{"formula": "CIn4Cl6O", "sg": "R3m, #160", "xc": "rVV10", "cell volume per atom [A^3/atom]": 30.2}
{"formula": "Mg4Te3S", "sg": "P-43m, #215", "xc": "HSE06", "calculated band gap [eV]": 2.84}
{"formula": "Sc2InYN4", "sg": "P4mm, #99", "xc": "evGW0@r2SCAN", "calculated band gap [eV]": 1.34}
{"formula": "CrMo2Ru6Si3", "sg": "Immm, #71", "xc": "GGA-PBEsol", "density of electronic states g(E) within roughly 0.4 eV on either side of the Fermi level [states/eV per atom]": 0.889, "DOS spin polarization near EF [%]": 15.23, "max. atomic spin moment ms [μ_B]": 2.111}
{"formula": "WCrN", "sg": "P4/nmm, #129", "xc": "PBEsol+DMFT", "calculated band gap [eV]": 0.00}
{"formula": "Ta4Nb3", "sg": "P6/mmm, #191", "case": "-3.6% biaxial strain in the (0001) plane", "xc": "r²SCAN", "cell volume per atom [A^3/atom]": 17.6}
{"formula": "LaSeCl", "sg": "F-43m, #216", "xc": "SevenNet-0+D3(BJ) (machine-learned potential)", "bulk modulus B [GPa]": 61}
{"formula": "LaCoP", "sg": "I41md", "xc": "HSE06", "remark": "doubtful: a missing or small moment may come from starting with too little spin, or none", "bulk modulus B [GPa]": 119}
{"formula": "Zr5WC3", "sg": "P3m1, #156", "xc": "GGA-PBEsol", "remark": "without LO-TO splitting", "highest optical phonon frequency at Γ [cm-1]": 599}
{"formula": "CdZn4SeTe4", "sg": "R3m, #160", "case": "-1.2% biaxial strain in the (10-10) plane", "xc": "r²SCAN", "cell volume per atom [A^3/atom]": 28.2}
{"formula": "Ti5NbC3", "sg": "P31m, #157", "xc": "GGA-PBEsol", "density of electronic states g(E) within roughly 0.4 eV on either side of the Fermi level [states/eV per atom]": 0.818, "ω_max(Γ) of the simulation cell [cm-1]": 662.9, "energy relative to the composition-weighted average of Nb2C and Ti2C in their P-3m1 forms [meV/atom]": 0.741}
{"formula": "LaAgO3", "sg": "R-3c, #167", "xc": "GGA-PBEsol", "frequency of the lowest Γ-point optical mode (negative values denote imaginary frequencies) [cm-1]": -47.94}
{"formula": "Pb3STe2", "sg": "I4/mmm, #139", "xc": "evGW0@r2SCAN", "calculated band gap [eV]": 0.64}
{"formula": "Mg2Hg2ZnS5", "sg": "R3m, #160", "case": "on the lattice of Cd2Hg2ZnS5", "xc": "r²SCAN", "mean nearest-neighbour distance [Å]": 2.487, "average distance from the Mg site to its 4 nearest neighbors [Å]": 2.492}
{"formula": "HgZnSSe", "sg": "R3m, #160", "case": "-0.5% biaxial strain in the (0001) plane", "xc": "r2SCANh", "calculated lowest direct bandgap [eV]": 0.661, "strain energy [meV/atom]": 0.387, "⟨σ∥⟩ (tension positive) [GPa]": -0.514}
{"formula": "BaHfAs2O8", "sg": "C2/m", "case": "on the lattice of BaHfP2O8", "xc": "GW (G0W0@HSE06)", "calculated lowest direct bandgap [eV]": 7.231}